Crystal  Space group  Method  Result
Mg<sub>14</sub>NiZn  Amm2  r²SCAN  Ni-site V<sub>zz</sub> -0.49 ×10²¹ V/m²; EFG asymmetry parameter η at the Ni site 0.31; unsigned quadrupole coupling constant (QCC) of Ni 1.91 MHz; maximum nickel nuclear quadrupole resonance (NQR) frequency 0.970 MHz; Zn-site V<sub>zz</sub> 0.77 ×10²¹ V/m²; EFG asymmetry parameter η at the Zn site 0.61
Cs<sub>2</sub>KInBi<sub>2</sub>  Ibam  r2SCAN+rVV10  Bi-site V<sub>zz</sub> -60.9 ×10²¹ V/m²; EFG asymmetry parameter η at the Bi site 0.09; unsigned quadrupole coupling constant (QCC) of Bi 621 MHz; maximum bismuth nuclear quadrupole resonance (NQR) frequency 104 MHz